Simulation summary

Calculations on rubidium at the cesium position in hexagonal CsCaAt3 (#194) (sublattice concentration 1/6) with PET-MAD-S 1.6 (machine-learned potential) yield a substitutional energy of 0.27 eV.
With r2SCAN, we obtain for the (11-20) surface of HfAuZn4 (P6/mmm) (4.3 Å film) a mean nearest-neighbour (NN) spacing of 2.688 Å, a film thickness measured between the outermost atomic centers of 2.526 Å and a separation of the closest pair of atoms of 2.664 Å.
Calculations on silicon at the germanium position in D03 Fe3Ge (sublattice concentration 1/8) with PBEsol yield a DOS near EF (about ±0.4 eV) of 0.882 states/eV per atom, a spin polarisation near the Fermi level of 2.84 % and a largest atomic spin magnetic moment of 2.597 Bohr magnetons.
With r2SCAN, we obtain for a neutral antimony monovacancy (next to 5 Ag, 2 In and 2 Sn) in monoclinic Ag10In3SnSb2 (#6) (supercell of 32 atoms) a DOS near EF (about ±0.4 eV) of 0.320 states/eV per atom.
Calculations on NiAs-type IrSn(1 1 0) surface (#194) (t_film = 10.4 Å) with PBEsol yield a surface energy of 1.37 J m-2.
With r2SCAN+SOC, we obtain for orthorhombic TaNi5 (#65) a DOS near EF (about ±0.4 eV) of 0.872 states/eV per atom.
Calculations on triclinic Sn2PbGe2STe4 (#1) with LDA yield an E_f of -0.24 eV per atom.
Calculations on a neutral titanium monovacancy (15-fold site) in orthorhombic Ti3SnC (#63) (supercell of 30 atoms) with r2SCAN yield a DOS near EF (about ±0.4 eV) of 0.682 states/eV per atom.
Calculations on tetragonal LaNiCuAl2(1 0 0) surface (#129) (t_film = 4.2 Å) with r2SCAN yield a workfunction of 2.85 eV.
With r2SCAN, we obtain for trigonal SrMnTeO6 (#149) a magnetization M of 0.33 μB per atom.
With PBEsol, we obtain for a neutral molybdenum-on-rhodium antisite defect (next to 4 Mo and 8 Rh) in orthorhombic MoRh2 (#63) (36-atom supercell, Rh-rich conditions) a formation energy of 1.21 eV.
Calculations on orthorhombic AuCu5 (#65) with r2SCAN yield a DOS near EF (about ±0.4 eV) of 0.277 states/eV per atom.